Computed values

MACE-MPA-0 (machine-learned potential) gives ZrGe2O6 (Cm) (remark: doubtful) a shear modulus (Hill average) of 87.32 GPa, a Young's modulus (Hill average) of 224.1 GPa, a Poisson's ratio (Hill average) of 0.283, a longitudinal speed of sound in a polycrystal of 7.291 km/s, a transverse speed of sound in a polycrystal of 4.011 km/s and an elastic Debye temperature of 593.1 K.
SevenNet-l3i5 (machine-learned potential) gives CaCo2SiGe (I4mm) a shear modulus (Hill average) of 46.92 GPa, a Young's modulus (Hill average) of 121.8 GPa, an elastic constant C11 of 166.5 GPa, an elastic constant C12 of 64.20 GPa, an elastic constant C13 of 77.50 GPa and an elastic constant C33 of 134.9 GPa.
r2SCAN gives ordered Ba0.5Sr0.5AgSb (P-3m1) a shear modulus (Hill average) of 29.68 GPa, a Young's modulus (Hill average) of 73.13 GPa, an elastic constant C11 of 108.5 GPa, an elastic constant C12 of 35.55 GPa and an elastic constant C13 of 22.36 GPa.
MACE-MPA-0 (machine-learned potential) predicts that CsErTe2 (R-3m) (remark: not the ground state) has a shear modulus (Hill average) of 15.23 GPa, a Young's modulus (Hill average) of 38.11 GPa, an elastic constant C11 of 47.69 GPa, an elastic constant C12 of 11.73 GPa, an elastic constant C13 of 15.16 GPa and an elastic constant C33 of 51.02 GPa.
MACE-MPA-0 (machine-learned potential) predicts that CaCuGa2Ge (I4mm) has a shear modulus (Hill average) of 29.68 GPa, a Young's modulus (Hill average) of 76.29 GPa, an elastic constant C11 of 88.37 GPa, an elastic constant C12 of 30.44 GPa, an elastic constant C13 of 46.97 GPa and an elastic constant C33 of 121.3 GPa.
PET-MAD-S 1.6 (machine-learned potential) gives ordered AlP0.6As0.2Sb0.2 (R3m) a shear modulus (Hill average) of 39.70 GPa, a Young's modulus (Hill average) of 100.2 GPa, an elastic constant C11 of 126.7 GPa, an elastic constant C12 of 43.72 GPa, an elastic constant C13 of 36.12 GPa and an elastic constant C33 of 147.6 GPa.
LDA gives In3Al2P2Sb3 (R3m) a shear modulus (Hill average) of 27.83 GPa, a Young's modulus (Hill average) of 71.83 GPa, an elastic constant C11 of 96.26 GPa, an elastic constant C12 of 39.52 GPa, an elastic constant C13 of 32.93 GPa and an elastic constant C33 of 112.2 GPa.
PBEsol predicts that CsAgF2 (R-3m) has a shear modulus (Hill average) of 2.51 GPa, a Young's modulus (Hill average) of 7.13 GPa, an elastic constant C11 of 15.63 GPa, an elastic constant C12 of 10.45 GPa and an elastic constant C13 of 16.69 GPa.
MACE-MPA-0 (machine-learned potential) gives La3Y3In2GaGe3 (C2) a shear modulus (Hill average) of 31.83 GPa, a Young's modulus (Hill average) of 80.43 GPa, a highest zone-centre vibration of the computed cell of 169.8 cm⁻¹, an energy of mixing from LaYGaGe and LaYInGe in the Amm2 structure of 4.277 meV/atom, a Poisson's ratio (Hill average) of 0.263 and a longitudinal speed of sound in a polycrystal of 4.015 km/s.
SevenNet-0 (machine-learned potential) predicts that Sn2CSi5 (P-42m) has a shear modulus (Hill average) of 24.91 GPa, a Young's modulus (Hill average) of 67.27 GPa, an elastic constant C11 of 98.46 GPa, an elastic constant C12 of 63.90 GPa, an elastic constant C13 of 62.33 GPa and an elastic constant C33 of 99.79 GPa.
PET-OMat-S (machine-learned potential) gives TiVNi2Si4 (P4/mmm) a shear modulus (Hill average) of 48.80 GPa, a Young's modulus (Hill average) of 132.4 GPa, an elastic constant C11 of 189.3 GPa, an elastic constant C12 of 151.3 GPa, an elastic constant C13 of 116.2 GPa and an elastic constant C33 of 234.5 GPa.
MACE-MPA-0 (machine-learned potential) predicts that LuCo4Au (F-43m) has a shear modulus (Hill average) of 57.51 GPa, a Young's modulus (Hill average) of 151.5 GPa, an elastic constant C11 of 204.9 GPa, an elastic constant C12 of 104.6 GPa, an elastic constant C44 of 62.98 GPa and a Poisson's ratio (Hill average) of 0.317.
PET-OMat-S (machine-learned potential) predicts that ScAgS2 (P-42_1m) has a shear modulus (Hill average) of 35.11 GPa, a Young's modulus (Hill average) of 90.19 GPa, an elastic constant C11 of 112.4 GPa, an elastic constant C12 of 46.68 GPa, an elastic constant C13 of 52.26 GPa and an elastic constant C33 of 101.2 GPa.
PET-MAD-S 1.6 (machine-learned potential) gives SrAu4P2 (R-3m) a shear modulus (Hill average) of 17.12 GPa, a Young's modulus (Hill average) of 47.72 GPa, an elastic constant C11 of 118.5 GPa, an elastic constant C12 of 82.78 GPa, an elastic constant C13 of 51.65 GPa and an elastic constant C33 of 87.25 GPa.
MACE-MPA-0 (machine-learned potential) predicts that Ca2HfVN4 (P2/m) has a shear modulus (Hill average) of 121.2 GPa, a Young's modulus (Hill average) of 294.3 GPa, a Poisson's ratio (Hill average) of 0.214, a longitudinal speed of sound in a polycrystal of 7.277 km/s, a transverse speed of sound in a polycrystal of 4.388 km/s and an elastic Debye temperature of 629.9 K.
SevenNet-l3i5 (machine-learned potential) gives In3Ga3AlP7 (R3m) a shear modulus (Hill average) of 35.13 GPa, a Young's modulus (Hill average) of 88.31 GPa, an elastic constant C11 of 108.5 GPa, an elastic constant C12 of 34.44 GPa, an elastic constant C13 of 32.82 GPa and an elastic constant C33 of 129.4 GPa.
MACE-MPA-0+D3(BJ) (machine-learned potential) gives Ga2SeS4 (C2/m) a shear modulus (Hill average) of 15.09 GPa, a Young's modulus (Hill average) of 38.30 GPa, a highest zone-centre vibration of the computed cell of 368.4 cm⁻¹ and a Poisson's ratio (Hill average) of 0.269.
HSE06+D3(BJ) predicts that MgSb2F12 (P-1) has a shear modulus (Hill average) of 15.87 GPa, a Young's modulus (Hill average) of 37.30 GPa, a highest zone-centre vibration of the computed cell of 725.0 cm⁻¹ and a Poisson's ratio (Hill average) of 0.175.
PET-MAD-S 1.6 (machine-learned potential) predicts that Ba3S2Se (P-3m1) has a shear modulus (Hill average) of 26.46 GPa, a Young's modulus (Hill average) of 65.90 GPa, an elastic constant C11 of 76.73 GPa, an elastic constant C12 of 23.23 GPa, an elastic constant C13 of 29.55 GPa and an elastic constant C33 of 69.88 GPa.
PET-OMat-S (machine-learned potential) gives Cd4SnSe5 (I4/mmm) a shear modulus (Hill average) of 27.03 GPa, a Young's modulus (Hill average) of 69.65 GPa, an elastic constant C11 of 87.70 GPa, an elastic constant C12 of 41.52 GPa, an elastic constant C13 of 33.72 GPa and an elastic constant C33 of 100.7 GPa.
rVV10 gives ZnAt2 (P42/nmc) a shear modulus (Hill average) of 8.13 GPa, a Young's modulus (Hill average) of 21.32 GPa, an elastic constant C11 of 43.28 GPa, an elastic constant C12 of 5.45 GPa and an elastic constant C13 of 13.52 GPa.
MACE-MPA-0 (machine-learned potential) gives Pd3AgAu2O6 (P2/m) a shear modulus (Hill average) of 30.19 GPa, a Young's modulus (Hill average) of 83.40 GPa, a highest zone-centre vibration of the computed cell of 506.8 cm⁻¹, an energy of mixing from PdAgO2 and PdAuO2 in the Pmmm structure of -9.645 meV/atom, a Poisson's ratio (Hill average) of 0.381 and a longitudinal speed of sound in a polycrystal of 4.160 km/s.
PET-OMat-S (machine-learned potential) gives Zr2AuZn (Pmm2) a shear modulus (Hill average) of 33.03 GPa, a Young's modulus (Hill average) of 90.08 GPa, a Poisson's ratio (Hill average) of 0.363, a longitudinal speed of sound in a polycrystal of 4.003 km/s, a transverse speed of sound in a polycrystal of 1.854 km/s and an elastic Debye temperature of 232.1 K.
MACE-MPA-0 (machine-learned potential) predicts that CaSc2SnO6 (R3) has a shear modulus (Hill average) of 68.75 GPa, a Young's modulus (Hill average) of 178.2 GPa, an elastic constant C11 of 257.4 GPa, an elastic constant C12 of 119.1 GPa, an elastic constant C13 of 88.74 GPa and an elastic constant C33 of 213.8 GPa.